Calculated properties

AgAuTe4 (space group P2/c), Vac_Ag[0], 24-atom supercell, elemental reference states by PBEsol => defect formation energy 0.71 eV
CuInNbRh (space group F-43m) by LDA (VWN) (remark: doubtful: the gap is so narrow that the bands may be crossed or inverted) => calculated direct gap Eg,dir 0.767 eV
CGeHf3N (space group P-3m1) by HSE06 => mean density of states in a window of roughly ±0.4 eV centred on EF 0.252 states/eV per atom
Ge2Ni4Sc3Si2 (space group Immm), Si_Ge[0], supercell of 33 atoms by LDA => mean density of states in a window of roughly ±0.4 eV centred on EF 0.536 states/eV per atom
C2HfN2Ti7 (space group Pmm2), Vac_C[0] (site 1 of 2), supercell of 36 atoms by HISS => mean density of states in a window of roughly ±0.4 eV centred on EF 0.387 states/eV per atom
Co3Ir3MoTa (space group Amm2) by HSE06 => calculated energy band gap 0.00 eV
ScHfAu4 (space group C2/m), (010) surface, 8.8 Å film by PBEsol => E_surf 2.02 J/m2
Sc3Si2 (space group P4/mbm), Vac_Si[0], scandium-rich, 30 atoms/cell by r2SCAN => defect formation energy 0.63 eV
Ag8P (space group I4/mmm), (110) slab, slab thickness = 12.1 Å by HSE06 => work function Φ 4.15 eV
CdGaInO4 (space group Cm), Ag_Cd, 1/4 substitution by r²SCAN+D4 => calculated largest gap near EF 0.388 eV, calculated E_gap (HOMO-LUMO) 0.388 eV
MgRhScZn (space group F-43m), (110) slab, slab thickness = 9.0 Å by LDA => mean density of states in a window of roughly ±0.2 eV centred on EF 0.697 states/eV per atom
Te4Ti3 (space group C2/m), (110) slab, slab thickness = 3.6 Å by LDA => E_surf 0.86 J/m2